Calculations on Mg4RhAu2Ag (11-20) (space group R-3m) (6.8 Å film) with HSE06 (remark: doubtful) yield a work function of 4.13 eV.
Calculations on MgZn2S3 (010) (space group Imm2) (11.6 Å film) with sX-LDA yield a calculated band-gap energy of 3.41 eV.
With SevenNet-l3i5 (machine-learned potential), we obtain for a V_{Mg} (q = 0) center (site 2 of 3) in Mg6CdZnS8 (space group P4/mmm) (32-atom cell, from the pure elements) a ΔEf of 4.12 eV.
With r2SCAN, we obtain for Cu2I3 (space group Cc) a minimum atomic pair distance r_min of 2.530 Å.
Calculations on a Pb_{Al} center (site 3 of 4) in ordered Ga0.5Al0.5P (space group P3m1) (1 in 16) with PET-OMat-S (machine-learned potential) yield a substitutional energy of 2.32 eV.
Calculations on the (100) surface of NbNiSi (space group P4/nmm) (3.5 Å film) with r2SCAN+rVV10 yield a work function of 4.35 eV.
With r2SCAN, we obtain for CaMgLa2 (110) (space group P4mm) (5.2 Å film) a work function of 2.70 eV.
With r2SCAN-L, we obtain for Sc2HfPt9 (space group P4/mmm) a density of states N(E) averaged over approximately EF ± 0.4 eV of 0.549 states/eV per atom.
Calculations on I substituting for S in LaCu2Bi2S2O4 (space group C2/m) (1 in 8) with HSE06+D3(BJ) yield a density of states N(E) averaged over approximately EF ± 0.4 eV of 0.202 states/eV per atom.
Calculations on a neutral B interstitial in YSc2Zn (space group P4/mmm) (32-atom cell) with LDA yield a density of states N(E) averaged over approximately EF ± 0.4 eV of 1.279 states/eV per atom.
Calculations on SnBiSe3 (010) (space group P21/m) (6.0 Å film) with r2SCAN yield a density of states N(E) averaged over approximately EF ± 0.2 eV of 0.332 states/eV per atom.
Calculations on MgAu2Bi (110) (space group P4/mmm) (4.8 Å film) with r2SCAN yield a density of states N(E) averaged over approximately EF ± 0.2 eV of 0.459 states/eV per atom.